First-principles data

## calcium-doped wurtzite ZnS (8.33% of cation sites), σ = 0, Zn44Ca4S48 SQS (one configuration), homogeneous P reversal, wurtzite → h-BN-like → inverted wurtzite
r²SCAN+rVV10 results
mean anion–cation relative displacement: 1.530 angstrom
effective charge of an anion over its travel: -1.99 e